Calculated properties

[r2SCAN with hybrid band edges] amorphous Ba0.9Ti0.1O1.1 on GaN (remark: a learned potential made the glass): valence band offset (VBO, barrier for holes) = -0.055 eV